MgCd2F6 [P-31m] by PBEsol → calculated E_g^dir 3.997 eV
N2H8AtCl [F-43m], at 1.5 GPa by DD-RSH-CAM → calculated E_g^dir 6.224 eV
ordered VSe0.25S1.75 [R3m] by rVV10 → atomic volume 18.4 Å³ per atom
TaIrSn [F-43m] by AK13 → mean high-frequency relative permittivity 17.81, polarization-averaged long-wavelength refractive index 4.220, birefringence Δn (n_e − n_o) 0.000
boron tribromide (BBr3) [P63/m], at 3 GPa by HSE06+D3 → lowest zone-center optical phonon frequency (negative if imaginary) 41.91 1/cm
Bi2O2ClBr [P4mm] by PBEsol → heat of formation -1.31 eV/atom
Ni3PtSi8 [Pm-3m] by LAK → calculated band gap E_g 0.00 eV
Cu3AuAl4 [P4/mmm] by MS0 → density of states within about 0.2 eV of the Fermi energy 0.288 states/eV per atom
AuAlS2 [C2/c], +1.5% biaxial strain in the (001) plane by PBEsol (remark: without LO-TO splitting) → highest Γ-point phonon frequency 447 1/cm
silver indium telluride (AgInTe2) [I-42d], +2.25% uniaxial strain along [110], other dimensions held by PBEsol → lowest zone-center optical phonon frequency (negative if imaginary) 32.72 1/cm
tungsten trioxide (WO3) [P-421m], +1.5% biaxial strain in the (001) plane, other dimensions held by r²SCAN → calculated E_g^dir 1.940 eV; vs measured: unstrained WO3 (P21/c): smallest direct gap 3.5 eV (direct optical gap, photoelectrochemical)
Y10PN [P2/m], +3% biaxial strain in the (001) plane by r²SCAN (remark: without LO-TO splitting) → highest Γ-point phonon frequency 360 1/cm
AgInSe2 [C2/m] by r²SCAN → density of states within about 0.4 eV of the Fermi energy 0.274 states/eV per atom
MgAg2PbSe4 [I-42m] by HSE06 → heat of formation -0.49 eV/atom
AgIrS2 [R-3m] by PET-OMat-S (machine-learned potential) → atomic volume 20.0 Å³ per atom
γ-triphosphorus pentanitride, -3% uniaxial strain along [100] by PET-MAD-S 1.6 (machine-learned potential) → strain energy 23.35 meV per atom, σ_uniaxial (tensile > 0) -27.43 GPa
CaGa2SiP3N [Cm] by SevenNet-0 (machine-learned potential) → θ_D from the mean sound velocity 311.5 K
Pt4Cu [I4/m] by PBEsol → density of states within about 0.2 eV of the Fermi energy 1.260 states/eV per atom, Voigt–Reuss–Hill shear modulus 71.84 GPa, VRH-averaged elastic modulus E 197.6 GPa, elastic constant C11 338.6 GPa, elastic constant C12 216.3 GPa, elastic constant C13 237.3 GPa
Ba4N2HBr [R-3m], -0.75% biaxial strain in the (0001) plane by vdW-DF3-opt2 → calculated band gap E_g 1.06 eV
MgYGaSn [Pmmm] by MACE-MPA-0 (machine-learned potential) (remark: without LO-TO splitting) → highest Γ-point phonon frequency 235 1/cm
palladium (Pd), -1.6% uniaxial strain along [111] by r2SCAN-L → density of states within about 0.2 eV of the Fermi energy 2.264 states/eV per atom, Fermi-surface average of v_F 2.780 10⁵ m/s, intraband plasma frequency ω_p (isotropic average) 7.066 eV, Drude ħω_p (ab-plane component) 6.922 eV, c-axis Drude plasma frequency 7.347 eV, ⟨ρλ⟩ (orientational average) 4.422 10⁻¹⁶ Ω m²; vs measured: unstrained Pd (Fm-3m): plasma energy 6.5 eV (crystalline, Drude range up to 0.16 eV, damping 0.16 eV, optical), plasma energy 6.5 eV (crystalline, Drude fit)
MgCd2HgTe4 [Amm2] by LDA → average electron effective mass 0.04 mₑ
Ca4Po3Te [Pm-3m], +1.2% biaxial strain in the (001) plane by PBEsol → lowest zone-center optical phonon frequency (negative if imaginary) 38.55 1/cm
La4AuAl [P4/mmm] by revTPSS → density of states within about 0.4 eV of the Fermi energy 1.136 states/eV per atom